- Ga3 La1 Pt1(100) surface in #107, 4.3 Å film: r2SCAN+SOC density of electronic states g(E) within roughly 0.2 eV on either side of the Fermi level 0.859 states/eV per atom
- Al1 In2 Zr3 in #123: r2SCAN+SOC density of electronic states g(E) within roughly 0.2 eV on either side of the Fermi level 0.626 states/eV per atom
- Ag1 Co1 Zr4(110) surface in #123, 9.0 Å film: r2SCAN meta-GGA density of electronic states g(E) within roughly 0.2 eV on either side of the Fermi level 0.930 states/eV per atom, spin polarization near the Fermi level 11.80 %, largest on-site spin moment 1.163 μB
- Sr2PtNiO6 in R-3, (11-20) surface, 8.3 Å film: DFT-LDA density of electronic states g(E) within roughly 0.2 eV on either side of the Fermi level 0.901 states/eV per atom
- Al4 Cu1 Ni2 Pt1 in #99: r2SCAN+rVV10 density of electronic states g(E) within roughly 0.2 eV on either side of the Fermi level 0.307 states/eV per atom
- Ni2 Sn1 U2(100) surface in #127, 10.0 Å film: DFT (PBEsol) density of electronic states g(E) within roughly 0.2 eV on either side of the Fermi level 1.825 states/eV per atom, spin polarization near the Fermi level 44.85 %, largest on-site spin moment 1.178 μB
- ordered ScSe0.5S0.5 in #160: r2SCAN+rVV10 density of electronic states g(E) within roughly 0.2 eV on either side of the Fermi level 0.195 states/eV per atom, mean magnitude of the group velocity on the Fermi surface 2.669 10⁵ m/s
- Au1 Co2 Zr2 in #127: HSE06 hybrid DFT density of electronic states g(E) within roughly 0.2 eV on either side of the Fermi level 0.645 states/eV per atom
- Cu4 Mn1 Se4 in #121: optPBE-vdW density of electronic states g(E) within roughly 0.2 eV on either side of the Fermi level 0.390 states/eV per atom, spin polarization near the Fermi level 81.46 %, largest on-site spin moment 3.363 μB
- Ga4 Mg2 Zn3(110) surface in #69, 6.6 Å film: r2SCAN meta-GGA (remark: doubtful: the cells may differ in a second way, such as a distortion that only some of them made, so their differences needn't come from the stated change) density of electronic states g(E) within roughly 0.2 eV on either side of the Fermi level 0.301 states/eV per atom
- Al3 Ni2 Pd1(101) surface in #123, 11.1 Å film: r2SCAN+rVV10 density of electronic states g(E) within roughly 0.2 eV on either side of the Fermi level 0.448 states/eV per atom
- HfZr2Rh2NiAl3 in Amm2: vdW-DF3-opt1 density of electronic states g(E) within roughly 0.2 eV on either side of the Fermi level 0.534 states/eV per atom
- Co2 Sc3 Zr2(001) surface in #12, 7.4 Å film: BEEF-vdW density of electronic states g(E) within roughly 0.2 eV on either side of the Fermi level 1.355 states/eV per atom
- Si1 W1(110) surface in #129, 11.2 Å film: DFT-LDA density of electronic states g(E) within roughly 0.2 eV on either side of the Fermi level 0.465 states/eV per atom
- Ag3 Au2 Pd2 in #12: DFT (PBEsol) density of electronic states g(E) within roughly 0.2 eV on either side of the Fermi level 0.311 states/eV per atom
- ordered Ga0.4Al0.6(10-11) surface in #166, 5.0 Å film: r2SCAN+SOC (remark: doubtful) density of electronic states g(E) within roughly 0.2 eV on either side of the Fermi level 0.337 states/eV per atom